| formula | space group | case | method | remark | result |
|---|---|---|---|---|---|
| Cu native-oxide surrogate, Cu₂O(100) with 5.6 bridging OH per square nanometer | - | reaction RuCp2 → C10H9Ru* + H* (by C-H scission; RuCp2 = bis(cyclopentadienyl)ruthenium), A = 1.43 nm², P = 10 Pa | transition-state theory on rev-vdW-DF2//r2SCAN+rVV10 | this method missed its lab check on sticking probabilities; a higher saddle may lie on the way | common logarithm of the forward reaction rate coefficient (per second, from the adsorbed state) at 250 °C -0.8 |
| the gas-phase reaction Ti(NiPr2)(OMe)3 → TiH(OMe)3 + iPrN=CMe2 | - | - | transition-state theory on ωB97M(2)//PBE0-D3(BJ) | not checked against measurements | log10 of the high-pressure-limit unimolecular rate constant k∞ in s⁻¹ at 200 °C -7.0; log10 of the high-pressure-limit unimolecular rate constant k∞ in s⁻¹ at 300 °C -3.5; log10 of the high-pressure-limit unimolecular rate constant k∞ in s⁻¹ at 400 °C -1.0 |
| gas-phase reaction Zr(NMe2)3(OtBu) → Zr(NMe2)2(OtBu) + NMe2 | - | - | ωB97M-V//PBE0-D3(BJ) | not checked against measurements | BDE at 298 K 366.8 kJ/mol; Gibbs free energy of reaction at 298 K and 1 bar 309 kJ/mol; Gibbs free energy of reaction at 500 K and 1 bar 268 kJ/mol; Gibbs free energy of reaction at 700 K and 1 bar 228 kJ/mol |
| aqueous-phase H⁺ dissociation step from C₆H₅O₂⁻ to C₆H₄O₂²⁻ | - | ligand, in any protonation state: catecholate | PBE0-D3(BJ)/SMD//B3LYP-D4 with 12 explicit outer waters | the method's mean absolute error on like measurements is 1.6 log units | dissociation constant (pKa, 25 °C) 11.1 |
| MoOCl4 adsorbed on Mo(110), with half a layer of O in threefold hollows (2×1) | - | coverage 0.89 per nm², intact | r2SCAN+rVV10 | partly dissociated, with a bond stretched by over 18%; at best metastable, as a reacted form is lower in r2SCAN+rVV10 | shortest bond from adsorbate Cl to surface Mo 2.50 Å; shortest bond from adsorbate Mo to surface O 2.31 Å; shortest bond from adsorbate O to surface Mo 2.05 Å; largest change in d(Mo–Cl) from the free to the adsorbed molecule 0.470 Å; largest change in d(Mo–O) from the free to the adsorbed molecule 0.410 Å |
| Mo–O bond cleavage in MoO₂(OH)-OMoO₂OH (a cluster model of MoO₃) by H₂PO₄⁻ in aqueous solution | - | plus 3 explicit H2O, etchant conc. 1 M, route beginning with attachment of the incoming group to the metal | ωB97M-V/C-PCM//B3LYP-D4 | this method missed its lab check; the vibrations don't confirm a saddle; includes the metal's uptake of water; the metal may hold too few waters; forms with a further bridge, which can be much lower, were left out | ΔG_TS2 relative to the free reactants (Mo-O breaking, T = 25 °C) -28.3 kJ/mol |
| RuAl (110) surface, bare before adsorption, with 16.0 × 10¹⁴ Cl atoms/cm² adsorbed | - | 1.00 nm² supercell | r2SCAN+rVV10 | a rebuilt layer, which a real surface needn't reach; r2SCAN+rVV10's magnetism here may be an artefact; this method missed its lab check on level shifts | WF 7.48 eV; shift in work function (ΔΦ) caused by the surface modification 2.64 eV |
| wurtzite Al₀.₇₅Sc₀.₂₅N with 8.33% Zn on the cation sublattice and 8.33% O on the anion sublattice | - | fully relaxed, single Al₃₂Sc₁₂Zn₄N₄₄O₄ SQS | DFT-LDA | - | static dielectric constant in the c-plane, strain-clamped 9.57; clamped static relative permittivity along the c axis 13.24 |
| reaction InCl₃(CO)(g) → InCl₃(g) + CO(g) | - | - | ωB97M-V//ωB97X-D3(BJ) | not checked against measurements | BDE(0 K) 0.34 eV |
| reactant complex of the gas-phase reaction CoCp(CO) + cyclo[NHSiH2NHSiH2] → CoH(cyclo[NSiH2NHSiH2])Cp(CO) | - | triplet; second reactant: a molecular model of a silazane ring of two Si; surface modeled: silicon nitride | r2SCAN-D4//ωB97X-D3(BJ) | not checked against measurements; a structure keeps a stray imaginary mode | relative enthalpy ΔH at 298 K (isolated reactants taken as zero) -48.7 kJ/mol |
| amorphous In-Ga-Zn-O (In:Ga:Zn = 4:2:3) | - | O atom (bonded to 2 Ga and 1 Zn; to 1 In, 1 Ga and 1 Zn without the defect; 3.33 Å from the defect) at an O vacancy (charge +2; the missing O was bonded to 2 In, 1 Ga and 1 Zn; nearest metals Zn at 1.8 Å, Ga at 2.5 Å, In at 2.6 Å, In at 2.7 Å and Zn at 3.5 Å) | r2SCAN meta-GGA | such values missed their lab check; a learned potential made the glass; the structure isn't a minimum in HSE06 | ¹⁷O quadrupole coupling C_Q (eQV_zz/h) 4.53 MHz; quadrupolar asymmetry 0.34 |
| near-interface Si dangling bond with three C neighbours in SiO₂ on the polar 4H-SiC surfaces | - | 0.8 Å into the 4H-SiC from interface 1, the Si face, (0001), of 4H-SiC against SiO2, total charge +1, reaction: Si-H + H on an anion → bare Si + H2 | HSE06 hybrid DFT | one path at one site in one model; the H2 is bound to the site; this method missed its lab check | forward barrier height 0.90 eV; backward barrier 0.33 eV; reaction energy ΔE_r (E_FS − E_IS) 0.57 eV |
| SiC | P6₃mc | cleavage along the (0001) plane, 4H crystal split into Si- and C-terminated halves between atomic planes separated by 1.89 Å | r2SCAN+rVV10 on r2SCAN geometries | not checked against measurements | ideal cleavage strength (rigid separation, estimated at the opening where the r2SCAN stress peaks) 58.2 GPa |
| polar o-ZrO₂ with 18.8% of the cations replaced by Ti | - | fully relaxed, single Zr₂₆Ti₆O₆₄ SQS | HSE06 hybrid DFT | - | mean static dielectric constant at fixed strain 31.4; ε_aa(0) at fixed strain, a being the long axis 23.2; static relative permittivity ε_r along the b axis at constant strain 34.1; ε_33^S (static, polar axis c) 36.9 |
| TiN(111) with a mixed O/OH termination (O:OH = 2:1) filling all sites of the next N layer | - | F atom (bonded to Hf) of intact adsorbed HfF4, adsorbed at an areal density of 1.08/nm² | PBEsol ΔSCF on r2SCAN+rVV10 geometries | its lab check passed, but had no case like this; an idealized termination; the hole is probably overscreened in this small cell; a charge-transfer final state, so the main line may lie higher | F 1s core-electron binding energy (CEBE) from E_F on a scale anchored to one measured line 685.28 eV |
| gas-phase reaction Ta(OEt)5 + NH3 → Ta(NH2)(OEt)4 + EtOH | - | - | ωB97M(2)//PBE0-D3(BJ) | not checked against measurements | 298 K reaction enthalpy 52.1 kJ/mol |
| Rh | Fm3̄m | A-type step on the (111) surface, unreconstructed, monatomic step, from vicinal (223), terrace width 10.8 Å | r2SCAN+rVV10 on rescaled PBEsol geometries | run without spin, though a magnetic state lies lower; such dipoles came out smaller than the few measured ones | step-induced dipole moment μ per edge repeat (μ > 0 lowers the work function) 0.156 D |
| bare m-WO₃(001) surface | - | ordered monolayer of the phosphonic acid C6H7O3P (R-PO(OH)2 → RPO3H* + H*, R = phenyl, H* on a surface anion), surface density 3.69 molecules per nm², 2 in each cell | rev-vdW-DF2 | protons moved, so the layer isn't quite the equation's product | average number of bonds anchoring the adsorbate to the surface 1 per molecule; mean bonding distance between oxygen in the molecule and tungsten in the surface 2.21 Å |
| gas-phase reaction Fe(CO)4(thf) → Fe(CO)4 + THF | - | thf: tetrahydrofuran | ωB97M-V//PBE0-D3(BJ) | this method missed its lab check; unsure, as CCSD(T) disagrees; a ground state's spin is unsure | BDE at 298 K 65.5 kJ/mol; Gibbs free energy of reaction at 298 K and 1 bar 9 kJ/mol; Gibbs free energy of reaction at 500 K and 1 bar -30 kJ/mol; Gibbs free energy of reaction at 700 K and 1 bar -70 kJ/mol |
| C-type Y₂O₃ | - | point defect Oᵢ, most stable geometry for each charge state | DD-r2SCAN | not checked against measurements | charge-state -2 relaxation volume, Fermi level pinned to the valence band edge 10.7 Å3; defect relaxation volume in charge state -2 at E_F = E_CBM 1.4 Å3; strain derivative of the defect formation energy, dE_f/dε, for biaxial tension in the (001) plane, q = -2, E_F at the VBM -105 meV/%; lowest slope of formation energy vs. tensile strain among defect orientations, uniaxial stress along [110], charge -2, Fermi level at the valence band maximum -55 meV/%; maximum strain derivative of the defect formation energy over orientations, uniaxial tension along [110], charge state -2, Fermi level at the VBM -30 meV/% |
| H-covered 4H-SiC(0001) | - | neutral As atom on Si's site, 0.98 nm² cell | HSE06-D3(BJ)//r2SCAN+rVV10 | a state is metallic, and so sensitive to the k-mesh; its electronic state is in doubt; its k-points omit Γ, so the gap may be too wide | calculated gap of the thin slab with its surface states (with As in the top atomic layer) 0.00 eV; calculated gap of the thin slab with its surface states (with As in the third atomic layer) 0.00 eV; calculated gap of the thin slab with its surface states (with As in the fifth atomic layer) 0.00 eV |
| β-Si₃N₄(101̄0) with NH₂ and NH coverages of 4.5 and 4.5 nm⁻² | - | etch step (*N)3Si(NH2) + H2O(g) → (*N)3Si(OH) + NH3(g) (H2O replacing NH2), cell area 1.32 nm² | transition-state theory on rev-vdW-DF2//r2SCAN+rVV10 | r2SCAN+rVV10 missed its lab check on barriers | log₁₀[r(1 Torr, 25 °C)/s⁻¹] for reaction from the gas phase (r per free site) -9.5; log₁₀[r(1 Torr, 250 °C)/s⁻¹] for reaction from the gas phase (r per free site) -4.7; log₁₀[r(1 Torr, 600 °C)/s⁻¹] for reaction from the gas phase (r per free site) -2.0; log10(k/s⁻¹) for barrier crossing from the adsorbed state at 25 °C -7.8; log10(k/s⁻¹) for barrier crossing from the adsorbed state at 250 °C 0.6; log10(k/s⁻¹) for barrier crossing from the adsorbed state at 600 °C 5.0 |
| the gas-phase reaction SnCl3(O2CH) → SnHCl3 + CO2 | - | - | ωB97M-V//PBE0-D3(BJ) | not checked against measurements | 298 K reaction enthalpy 18.0 kJ/mol; Gibbs free energy of reaction at 298 K and 1 bar -25 kJ/mol; Gibbs free energy of reaction at 500 K and 1 bar -55 kJ/mol; Gibbs free energy of reaction at 700 K and 1 bar -86 kJ/mol |
| the gas-phase dissociative electron attachment e⁻ + FeCl2(CO) → FeCl(CO)⁻ + Cl | - | - | CCSD(T)//ωB97X-D3(BJ) | not checked against measurements | reaction threshold energy from thermochemistry at 0 K 1.98 eV |
| pristine NiSi(010) in the Pnma setting with b as the smallest lattice parameter | - | surface Si atom (bonded to 4 Ni and Si, and to Cl of the adsorbate; 0.1 Å above the adsorbate-free surface's top heavy atom) beside reacted SiH3Cl (split into SiH3 (on Ni and Si) and Cl (on Si)), adsorbed at an areal density of 0.89/nm² | PBEsol ΔSCF on r2SCAN+rVV10 geometries | its lab check passed, but had no case like this; the thin slab distorts; the surface is metastable, as it has a lower form; other products may be lower | Si 2p3/2 core-electron binding energy (CEBE) from E_F on a scale anchored to one measured line 100.03 eV; ΔBE(Si 2p3/2) vs. the substrate peak 0.26 eV |
| amorphous SiO2 with 4.1 Si-CH3 per nm² | - | band of the rock of CH3 bonded to Si (mixed with the motion of the slab's own bonds; the higher in wavenumber of 2 such; 11 modes per cell), 1.5 nm² surface cell | DFT (PBEsol) | not checked against measurements; one small patch, and a learned potential made the glass; less sure, as it couples to atoms that were held | infrared intensity per cell for polarization perpendicular to the surface 150 km/mol |
| reaction SiOCH3* → CH3O* + Si* on Si-terminated HfSi(210) (axes b < c < a) | - | - | harmonic transition-state theory on r2SCAN+rVV10//rev-vdW-DF2 | the same calculation in rev-vdW-DF2 missed its lab check on barriers | 200 °C forward rate constant, log10(k/s⁻¹) 8.2; 300 °C forward rate constant, log10(k/s⁻¹) 9.1; 400 °C forward rate constant, log10(k/s⁻¹) 9.8; log10 k_b (s⁻¹ per site, unit coverages) at 300 °C 5.3 |
| clean C54-TiSi₂(001) surface | - | pyridine adsorbed, surface cell area 1.57 nm² | r2SCAN+rVV10 | not checked against measurements; the slab has a lower form | energy change on adsorption of the intact molecule (negative if bound) -1.53 eV |
| zinc-blende Ge₀.₅Si₀.₅ | - | point defect Sn_Si, single-mode relaxation time approximation, ordered lattice, neutral defects, n_def = 1e20 cm⁻³, T = 300 K | HSE06 (partly with r2SCAN force constants) + T-matrix and Boltzmann transport | the same calculation in r2SCAN missed its lab check; the real, disordered material conducts heat much less well | frequency below which phonons carry 50% of the heat 1.5 THz; phonon MFP at 50% thermal conductivity accumulation 590 nm |
| originally adsorbate-free amorphous InGaZnO₄ following an uptake of 6.0 HBr per nm² | - | 1.16 nm² supercell | r2SCAN+rVV10 | a rebuilt layer, which a real surface needn't reach; one patch of a glass that a learned potential made | q_In from Bader analysis before modification, averaged over surface In that will bond to 1 added Br 1.84 e; mean Bader charge of surface In bonded to 1 added Br, after modification 1.85 e; avg. In-O back bond length, surface before modification, intact bonds, surface In with 1 added Br 2.086 Å; average length of the unbroken In–O back bonds after surface modification, for surface In atoms with 1 added Br attached 2.169 Å |
| amorphous In-Ga-Zn-O (In:Ga:Zn = 4:1:1) | - | In atom (with a share of the trapped electrons; neighbours O at 2.15, 2.15, 2.22 and 2.30 Å; nearest metal In at 2.98 Å; 1.91 Å from the defect) at an O vacancy (charge 0; the missing O was bonded to 4 In; nearest metals In at 1.7 Å, In at 1.9 Å, In at 2.4 Å, In at 2.7 Å and In at 3.5 Å) | HSE06 ΔSCF on r2SCAN geometries | not checked against measurements; a learned potential made the glass | In 3d core-level binding energy shift relative to the In average in the defect-free film -0.28 eV |
| HfC | Fm3̄m | V_Hf–H complex, H coordinated to 5 Hf, host C in off-lattice positions | r2SCAN+rVV10 on rescaled r2SCAN geometries | not checked against measurements; the lone vacancy reconstructs, with host C displaced off the lattice sites | binding energy of interstitial hydrogen to the vacancy excluding ZPE (positive for attraction) 2.09 eV; H–vacancy binding energy (relative to interstitial H, positive for attraction, with r2SCAN ZPE correction) 2.24 eV |